We ran DD-PBE0 on the O-site N dopant in amorphous InGaZnO (In/Ga/Zn = 1/1/2) (fourfold O site in the pristine host, with Ga at 1.83 Å and Zn at 1.95, 1.97 and 2.05 Å) (remark: a learned potential made the glass; not checked against measurements, and a related check on crystals missed; a single hole may be bound too weakly; one site in one model) and found that its transition level below conduction band (+1/0) is 2.00 eV, its transition level below conduction band (0/-1) is 1.71 eV, its transition level above valence band (+1/0) is 1.57 eV and its transition level above valence band (0/-1) is 1.86 eV.

When solid BiBr3 (molecular crystal, space group P21/c, 4 formula units per primitive cell) is calculated with PBE0-D4//rev-vdW-DF2 (remark: the same calculation in rev-vdW-DF2 missed its lab check on differences between like compounds; melting and decomposition are ignored; the crystal's bond lengths may be wrong, to judge by measurements; the molecule's bonding changes as it leaves the crystal), the log10 of the vapor pressure in Pa (25 °C) is -7.9, the log10 of the vapor pressure in Pa (200 °C) is 0.5, the log10 of the vapor pressure in Pa (250 °C) is 1.8, the log10 of the vapor pressure in Pa (300 °C) is 3.0 and the sublimation temperature at a vapor pressure of 1 Torr is 535 K.

When Al substituting for Ru at the Σ7 (321)[-111] symmetric tilt grain boundary in CsCl-type RuAl (substituting for Ru 2.9 Å from the boundary plane, one antisite atom per 1.00 nm²) is calculated with DFT-r2SCAN (remark: not checked against measurements), the segregation energy from a substitutional site in bulk RuAl (negative if bound) is -0.09 eV.

When Al/Rh-terminated RhAl(110) with one Al atom 4.3 Å below the surface replaced by O (O moves off-site on relaxation) is calculated with rev-vdW-DF2 (remark: this method missed its lab check on pure metals), the substitution energy (O taken from gaseous H2O minus H2, Al returned to solid Al) is 5.19 eV.

We ran r2SCAN+rVV10 on the reaction Ru(tmm)(CO)3 → Ru(tmm)(CO)2* + CO (Ru(tmm)(CO)3 = tricarbonyl(trimethylenemethane)ruthenium) at a full inhibitor layer of butylamine (bound by BuNH2 → C4H11N*; 1.7 per nm²) on amorphous Si3N4 with 4.3 NH2 and 4.3 NH per nm² (1.16 nm² cell) (remark: not checked against measurements; its edge-sharing tetrahedra may be unusually reactive; one patch of a glass that a learned potential made; the reference layer relaxed to a lower form; the slab has a lower form) and found that its reaction energy (from the separated reactants to the adsorbed products) is 0.31 eV and its reaction energy (from the separated reactants to the separated products) is 0.46 eV.

We ran ωB97M-V//ωB97X-D3(BJ) on the gas-phase dissociative electron attachment e⁻ + AlMe(iPr) → AlMe + iPr⁻ (remark: not checked against measurements) and found that its thermochemical threshold energy at 0 K is 1.58 eV.

We ran B2GP-PLYP-D3(BJ)//ωB97X-D3(BJ) on the gas-phase dissociative electron attachment e⁻ + Cu(NH2)(acac) → Cu(NH2)⁻ + acac (acac: acetylacetonato) (remark: not checked against measurements) and found that its thermochemical threshold energy at 0 K is 1.99 eV.

When HfBr4/Cu2O(111), clean surface (0.81 intact molecules per nm²) is calculated with r2SCAN+rVV10 (remark: partly dissociated, with a bond stretched by over 18%; the gap nearly closes, so it's sensitive to the cell and method; the surface is metastable, as it has a lower form; a bond of the surface opens), the nonlocal dispersion term of the adsorption energy is -0.69 eV, the zero-point energy change on adsorption is 0.03 eV and the highest harmonic wavenumber of the adsorbate is 316 cm-1.

We ran DFT-r2SCAN on a Zn atom (neighbours O at 1.97, 2.00, 2.02, 2.08 and 2.27 Å; nearest metal Ga at 2.77 Å; 2.77 Å from the defect) at interstitial H (charge 0; as H on metal; nearest metals Zn at 1.8 Å, Zn at 1.8 Å, Zn at 2.8 Å, Ga at 3.1 Å and Ga at 3.1 Å) in amorphous InGaZnO4 of low density (5.53 g/cm³) (remark: a learned potential made the glass; the structure isn't a minimum in HSE06; the isotropic part lacks core polarization; this form is never the stable one in HSE06) and found that its isotropic ⁶⁷Zn hyperfine coupling is -7.9 MHz, its principal ⁶⁷Zn hyperfine value (smallest in size) is -7.0 MHz, its principal ⁶⁷Zn hyperfine value (middle in size) is -7.9 MHz and its principal ⁶⁷Zn hyperfine value (largest in size) is -8.7 MHz.

When the reaction CN* → C* + N* on Ru(0001) precovered with 3.9 CN per nm² (1.02 nm² cell) is calculated with RPBE//rev-vdW-DF2 (remark: not checked against measurements), the reaction energy (each species adsorbed separately) is -0.31 eV.

When Ga diffusion along the Σ7(321)[-111] STGB in fcc Au is calculated with RPBE (remark: the same calculation in r2SCAN missed its lab check), the segregation energy from its most stable site in bulk Au (negative if bound) is -0.43 eV.

We ran r2SCAN+rVV10 on monoclinic (P21/c) Hf0.5Zr0.5O2 with Y on 6.25% of the cation sites and compensating vacancies on 1.56% of the O sites (clamped to the polar phase's (001) plane at +2% biaxial strain, in its own lowest orientation, one quasi-random Hf15Zr15Y2O63 cell) (remark: not checked against measurements) and found that its shortest edge of the pseudocubic cell is 5.156 Å, its middle edge of the pseudocubic cell is 5.163 Å and its longest edge of the pseudocubic cell is 5.368 Å.

When oxygen interstitial defect in amorphous In-Ga-Zn oxide of metal composition In:Ga:Zn = 3:1:1 (at a site where it rests at charge 0 as a peroxide ion, with O bonded to Ga at 1.95 Å, Zn at 2.14 Å, In at 2.30 Å, and O bonded to Zn at 2.09 Å, In at 2.26 Å, In at 2.43 Å) is calculated with HISS (remark: a learned potential made the glass; not checked against measurements, and a related check on crystals missed; one site in one model; includes a lasting rearrangement of the glass), the transition level below conduction band (0/-2) is 1.28 eV and the transition level above valence band (0/-2) is 1.84 eV.

When P-adatom-covered β-Mo2N(001) (Mo/N-terminated) (cell cross-section 1.08 nm^2) is calculated with r2SCAN+rVV10//rev-vdW-DF2 (remark: not checked against measurements), the mean formation energy per adsorbate (0.9 per nm², against PH3(g) and H2(g)) is -2.60 eV, the mean formation energy per adsorbate (3.7 per nm², against PH3(g) and H2(g)) is -2.36 eV, the mean formation energy per adsorbate (5.6 per nm², against PH3(g) and H2(g)) is -2.07 eV, the mean formation energy per adsorbate (9.3 per nm², against PH3(g) and H2(g)) is -1.37 eV, the mean formation energy per adsorbate (13.0 per nm², against PH3(g) and H2(g)) is -0.96 eV and the mean formation energy per adsorbate (16.7 per nm², against PH3(g) and H2(g)) is -0.70 eV.

When the aqueous [Ti(NH3)(OH)4] complex (trigonal bipyramid, spin singlet) is calculated with ωB97M-V/SMD//B3LYP-D4 with no outer waters, the intrinsic atomic orbital charge on Ti is 1.51 e, the intrinsic atomic orbital charge on the ammonia ligand is 0.20 e, the mean intrinsic atomic orbital charge per hydroxide ligand is -0.43 e and the intrinsic atomic orbital charge on the most positive H is 0.407 e.

When the reaction [C5H7O2]* + MoO2Cl2 → Cl* + [C5H7O2]MoO2Cl* at a full inhibitor layer of acetylacetone (enol) (bound by Hacac + OH* → C5H7O2* + H2O; 3.0 per nm²), less one molecule per cell, on hydroxylated m-ZrO2(-111) with 4.5 × 10¹⁴ bridging OH/cm² (simulation cell cross-section 1.33 nm²) is calculated with optB88-vdW//r2SCAN+rVV10 (remark: not checked against measurements; the reference layer relaxed to a lower form), the transition-state energy (relative to the separated reactants) is -0.28 eV, the activation barrier (from the adsorbed state) is 1.09 eV and the reaction energy (from the separated reactants to the adsorbed products) is -0.61 eV.

We ran rev-vdW-DF2 on the surface reaction SiH3SiH2SiH2_ads → SiH2SiH2_ads + SiH3_ads on NiSi2(111), Si termination and found that its Si-Si distance in the transition state (breaking bond) is 2.60 Å, its magnitude of the transition state's imaginary frequency (rigid slab) is 158 cm-1, its net Bader charge on the adsorbate in the transition state is 0.10 e and its zero-point correction to the forward barrier is -0.04 eV.

We ran DD-PBE0 on HSE06 geometries on N on the O site in wurtzite zinc(II) oxide (P6_3mc, No. 186) (charge +1, spin 1, about C1 symmetry, nucleus: O with 4 Zn at 1.96 to 1.99 Å, 3.15 Å from the atom with the most spin) (remark: this charge is never the stable one) and found that its isotropic ¹⁷O hyperfine coupling a is -2.79 MHz, its axial ¹⁷O hyperfine coupling b (A∥ = a + 2b) is -3.64 MHz, its quadrupole coupling eQVzz/h of ¹⁷O is -0.82 MHz and its net spin on the atom (in its Voronoi cell) is 0.038 electrons.

We ran RPBE//rev-vdW-DF2 on the dissociation step *AlH(CH2CHCH2) → *AlH + *CH2CHCH2 on the (110) facet of IrAl terminated by both Al and Ir (remark: this method puts whole depositions too far uphill) and found that its reaction energy (each species adsorbed separately) is -0.27 eV.

When Si on C's site at the coherent twin boundary on (111) in SiC (silicon carbide) (F-43m, No. 216) (ortho-twin, in the 0 charge state) is calculated with PBEsol on r2SCAN geometries (remark: not checked against measurements), the segregation energy (on the site nearest the fault plane, negative if bound) is -0.007 eV and the segregation energy (on the lowest site near the fault, negative if bound) is -0.029 eV.

When the band of the twist of SiH2 bonded to two Si (mixed with the rock of SiH3 bonded to Si; one mode per cell) at the reacting site after the step Si2H6(g) → Si2H5* + H* (at an adatom and the nearest rest atom (bare Si and bare Si)) on clean Si(111)-2×2 with adatoms (supercell cross-section 1.5 nm²) is calculated with r2SCAN+rVV10 (remark: the product may have lower forms), the share of the named motion in the band is 62 %.

When the reaction InMe3 → InMe2* + Me* (InMe3 = trimethylindium) at a full inhibitor layer of (dimethylamino)trimethylsilane (bound by SiMe3(NMe2) → SiC5H14N* + ½ H2; 2.0 per nm²), less one molecule per cell, on clean (110) surface of molybdenum (1.54 nm² supercell, gas pressure 10 Pa) is calculated with transition-state theory on optB88-vdW//r2SCAN+rVV10 (remark: not checked against measurements; an upper limit; with estimated vibrations), the log10 of the reaction probability per collision (250 °C) is 0.0.

We ran DFT-r2SCAN on Ti on the Hf site in ordered Hf0.5Zr0.5O2 (P2_1, No. 4) (chemically ordered alloy) and found that its distance from the Ti atom to its nearest neighbour, O (charge -1) is 2.00 Å, its displacement of the Ti atom from the lattice site (charge -1) is 0.07 Å, its distance from the Ti atom to its nearest neighbour, O (charge -2) is 2.12 Å and its displacement of the Ti atom from the lattice site (charge -2) is 0.06 Å.

We ran r2SCAN+rVV10 on a single adsorbed Cu atom on Cu(100) surface-alloyed with Ir to 25% of the top layer (remark: the adatom is partly embedded, or the surface buckles under it; the added element's arrangement is assumed) and found that its distance to the nearest Cu atom (at its lowest site) is 2.40 Å, its height above the clean surface's outermost atom (at its lowest site) is 1.50 Å, its Bader charge (at its lowest site) is 0.08 e and its magnitude of its Hirshfeld spin moment (at its lowest site) is 0.00 μB.

When an extra Al atom in amorphous Y2Si2O7 (Fermi level at mid-gap) is calculated with r2SCAN+rVV10 on r2SCAN geometries (remark: not checked against measurements; a learned potential made the glass), the most stable charge state is 3 e.

When acetylacetone (enol) adsorbed on W(110), with half a layer of O in threefold hollows (2×1) (coverage 0.88 per nm², intact) is calculated with r2SCAN+rVV10, the deformation energy of the surface is 0.63 eV, the deformation energy of the adsorbate is 5.61 eV, the interaction energy of the deformed adsorbate and surface is -7.45 eV and the nonlocal dispersion term of the adsorption energy is -0.73 eV.

We ran r2SCAN-D4//ωB97X-D3(BJ) on the process LaFCl2(g) + e⁻ → LaFCl(g) + Cl⁺(g) + 2e⁻ (remark: not checked against measurements) and found that its thermochemical threshold energy at 0 K is 18.31 eV.

We ran rev-vdW-DF2 on AlH2(acac) adsorbed on the Al/Co-terminated (110) surface of CoAl (acac: acetylacetonate) (remark: some starts fell apart, so it may be short-lived) and found that its shortest bond from adsorbate Al to surface Co is 2.35 Å, its shortest bond from adsorbate Al to surface Al is 2.83 Å, its shortest bond from adsorbate H to surface Co is 1.53 Å, its longest C-C bond length within the adsorbate is 1.49 Å, its Al-O bond length within the adsorbate is 1.83 Å and its C-O bond length within the adsorbate is 1.30 Å.

When NEtMe2 adsorbed on α-cristobalite SiO2(101) with 4.9 single silanols per nm² (0.61 intact molecules per nm²) is calculated with RPBE-D3//r2SCAN+rVV10 (remark: the same calculation in r2SCAN+rVV10 missed its lab check), the adsorption energy (negative if bound) is -0.93 eV.

We ran DFT-HSE06 on interstitial Ag in baddeleyite-type hafnia (ground-state configuration in each charge state) (remark: not checked against measurements) and found that its change in formation energy at a hydrostatic volume change of -1.5% (charge +1, Fermi level at the valence band top) is 213 meV, its change in formation energy at a hydrostatic volume change of +1.5% (charge +1, Fermi level at the valence band top) is -223 meV, its change in formation energy at -2% biaxial strain in the (001) plane (charge +1, Fermi level at the valence band top) is 324 meV, its change in formation energy at +2% biaxial strain in the (001) plane (charge +1, Fermi level at the valence band top) is -354 meV, its change in formation energy at -1% strain under uniaxial stress along [100] (charge +1, Fermi level at the valence band top) is 49 meV and its change in formation energy at +1% strain under uniaxial stress along [100] (charge +1, Fermi level at the valence band top) is -48 meV.

When gaseous FeCl2(CO)4⁺ (doublet, cation of: tetracarbonyldichloroiron) is calculated with ωB97X-D3(BJ), the Hirshfeld charge on the Fe atom is 0.15 e, the Hirshfeld charge on each Cl atom is -0.08 e, the Hirshfeld charge on each carbonyl ligand is 0.25 e, the Hirshfeld spin population on the Fe atom is 0.86, the Hirshfeld spin population on each Cl atom is 0.10 and the Hirshfeld spin population on each carbonyl ligand is -0.01.

We ran HISS on an O vacancy with added S near the interface of amorphous Al2O3 on amorphous InGa3Zn2O8 (0.3 Å into the amorphous InGa3Zn2O8 from interface 1) (remark: one site in one model; includes a wider rearrangement of the stack; not checked against measurements) and found that its binding energy (positive if bound) relative to a free S atom (charge +1 before and after) is 2.40 eV.